{"formula": "Zr2PdCu3Al2", "sg": "P3m1, #156", "xc": "PBEsol", "bulk modulus K [GPa]": 145}
{"formula": "HfSe2 (hafnium(IV) selenide)", "sg": "R-3m, #166", "case": "P = 2 GPa", "measured": "HfSe2 (CdI2 type, P-3m1) at ambient pressure: band gap = 1.13 eV (indirect, optical absorption)", "xc": "HSE06+D3", "remark": "doubtful: two programs disagree under rev-vdW-DF2", "calculated electronic band gap [eV]": 0.78}
{"formula": "BaSrCd2Zn2", "sg": "P-3m1", "xc": "PBEsol", "product of resistivity and electron mean free path along the c direction [10⁻¹⁶ Ω m²]": 18.27, "Hill-averaged Poisson ratio": 0.356, "longitudinal acoustic velocity (polycrystalline average) [km/s]": 2.868, "polycrystalline transverse sound velocity [km/s]": 1.357, "Debye characteristic temperature from elastic data [K]": 149.9}
{"formula": "Y2HfTi3Ir4", "sg": "C222", "xc": "r2SCAN", "density of states within about 0.2 eV of the Fermi energy [states/eV per atom]": 0.943}
{"formula": "Hf4CuC2S", "sg": "P-6m2, #187", "xc": "WC", "density of states within about 0.2 eV of the Fermi energy [states/eV per atom]": 0.588}
{"formula": "Mn4Al3Ge", "sg": "P4/mmm", "xc": "PBEsol", "E_f [eV per atom]": -0.17}
{"formula": "WRu2Pd", "sg": "P4/mmm, #123", "xc": "r2SCAN", "average volume per atom [Å^3/atom]": 14.2}
{"formula": "K2HfCl2I4", "sg": "C2/m, #12", "case": "uniaxial [001] strain of -1.2%", "xc": "SevenNet-0 (machine-learned potential)", "average volume per atom [Å^3/atom]": 39.6}
{"formula": "BaCo2F6", "sg": "P-31m, #162", "case": "uniaxial [11-20] strain of +0.8%", "xc": "MACE-MPA-0 (machine-learned potential)", "remark": "without LO-TO splitting", "ω_max(Γ) [cm⁻¹]": 407}
{"formula": "ordered PdS0.5Se0.5", "sg": "P-4m2, #115", "xc": "LDA", "lowest optical phonon frequency at Γ (imaginary shown as negative) [cm⁻¹]": 101.2}
{"formula": "CaSnS2", "sg": "P4/mmm, #123", "xc": "r2SCAN", "bulk modulus K [GPa]": 60}
{"formula": "KVBrCl5", "sg": "Imm2, #44", "xc": "r2SCAN", "directional harmonic mean hole mass ⟨1/m_h*⟩⁻¹ [m0]": 1.357}
{"formula": "TiAg3", "sg": "P63/mmc, #194", "case": "(0001) in-plane biaxial strain of -1%", "xc": "r2SCAN", "density of states within about 0.2 eV of the Fermi energy [states/eV per atom]": 0.730, "spin polarization ratio near the Fermi energy [%]": 40.01, "maximum local spin moment [μB]": 1.246}
{"formula": "WMoSiGe3", "sg": "Cm, #8", "case": "uniaxial [100] strain of +0.5%", "xc": "r2SCAN", "density of states within about 0.2 eV of the Fermi energy [states/eV per atom]": 0.145, "strain energy E_s [meV/atom]": 0.461, "uniaxial stress (tension positive) [GPa]": 1.948}
{"formula": "La6InPb3", "sg": "Pmm2, #25", "xc": "PBEsol", "bulk modulus K [GPa]": 41}
{"formula": "TiVCo2Bi2", "sg": "P-4m2, #115", "xc": "r2SCAN", "remark": "doubtful", "density [g/cm^3]": 9.812, "nearest-neighbor distance averaged over all atoms [Å]": 2.593, "lattice parameter along the a axis [Å]": 4.232, "c lattice constant [Å]": 5.998, "average Bi-site bond length (4 nearest neighbors) [Å]": 2.593}